1. V2AlC in P63/mmc, no. 194, migration of the Mn interstitial: RPBE on r2SCAN geometries magnetic moment of the manganese atom in the minimum-energy configuration 1.65 Bohr magnetons